* intermetallic Mn2CuAl [P4mm, #99]: DFT (r2SCAN) Re(ε) at 633 nm 1.8, imaginary permittivity ε″ at 633 nm 18